crystal; method; energy change from the start [eV]
Si: silicon with 2 C and 1 F added, structure 8f9d64; PBEsol; -4.01